The vacancy-H pair (V_Ge–Hᵢ) in Ge (germanium) (at the experimental lattice constants, 0 charge state, spin-1/2, near-Cs symmetry) was studied in r2SCAN on HSE06 geometries (remark: probably depends on the cell's size; sensitive to the k-mesh), where its net spin on all the Ge atoms equals 0.97 electrons and its net spin on all the H atoms equals 0.03 electrons.